dielectric-dependent range-separated hybrid r2SCAN run on carbon-for-selenium substitution paired with a neighbouring selenium vacancy within the same selenium sublayer of free-standing 1L 2H-MoSe2 (remark: the defect holds the carrier little better than the perfect sheet does; a charge is only barely stable; such values missed their lab check) finished: (−/2−) double acceptor level above the valence band = 2.33 eV, (−/2−) double acceptor level below the conduction band = 0.10 eV, Fermi-level position of the -1/-2 charge-state transition, with the vacuum level as zero = -3.65 eV
PBEsol on HSE06 geometries run on ZrHfO4 (space group No. 7), W incorporated on the Hf sublattice next to C incorporated on the O sublattice, polar orthorhombic phase, Hf and Zr in alternate (001) planes, charge -1, spin 1/2, on the O site with 1 Hf and 2 Zr at a mean 2.11 Å, about C1 symmetry, nucleus: Zr with 6 O at 2.05 to 2.25 Å and 1 C at 2.22 Å, 3.17 Å from the atom with the most spin (remark: hardly checked against measurements for such a metal; the isotropic part lacks core polarization) finished: ⁹¹Zr dipolar hyperfine term T (A∥ = a_iso + 2T) = 1.20 MHz
r2SCAN on r2SCAN+rVV10 geometries run on hydroxylated w-ZnO(0001) with a bridging OH coverage of 5.6 nm⁻², intact adsorbed HfCp(NMe2)3, coverage 0.92 per nm² (remark: the slab has an unscreened polarization field; partly dissociated, with a bond stretched by over 18%; a bond of the surface opens) finished: vacuum-level shift upon adsorption (vs. the adsorbate-free surface) = 1.98 eV
BEEF-vdW on rev-vdW-DF2 geometries run on bare Ni(111), ordered monolayer of the phosphonic acid C8H19O3P (R-PO(OH)2 → RPO3* + H2, R = octyl), 3.85 molecules per nm², 1 per cell (remark: this kind of calculation missed its lab check; such changes were mostly too negative) finished: work function shift ΔΦ on coating = -0.46 eV
r2SCAN with semicore states run on amorphous indium gallium oxide with an atomic In:Ga ratio of 2:1, O atom (bonded to 2 In and 1 Ga at 1.92 to 2.13 Å) (the higher in coupling of 2 such), defect-free, quenched sample 3 (remark: such values missed their lab check; a learned potential made the glass) finished: ¹⁷O NMR quadrupolar coupling parameter C_Q = 4.74 MHz
LAK on r2SCAN geometries run on amorphous phase of In-Ga-Zn-O with 10:1:1 cation stoichiometry, O atom (bonded to 3 In; 4.00 Å from the defect) at an O vacancy with one H 3.3 Å away (charge -1; as H on metal; the missing O was bonded to 2 Ga and 1 Zn; the metals nearest to the vacant site are Ga at 1.6 Å, In at 2.0 Å, Ga at 2.2 Å, Zn at 3.3 Å and In at 3.7 Å) (remark: such values missed their lab check; a learned potential made the glass; it may ionize in a larger cell; metals trap two of the electrons, and in HSE06 such forms are almost never as stable as charge +1; includes a lasting rearrangement of the glass) finished: ¹⁷O NMR quadrupolar coupling parameter C_Q = 4.25 MHz
PBEsol run on isolated Bi adatom at the A step of stepped Rh(111) (square microfacet) finished: energy change for attachment to the step from the lower terrace, relative to the terrace site = -0.969 eV
PBEsol at r2SCAN's lattice run on wurtzite AlN (space group No. 186), C incorporated on the Al sublattice, charge 0, Cs symmetry, local vibrational mode: the 3rd highest of 3, mostly of atoms other than the defect's C, in a phonon gap (remark: its lab check passed, but had no case like this) finished: harmonic frequency = 577 cm-1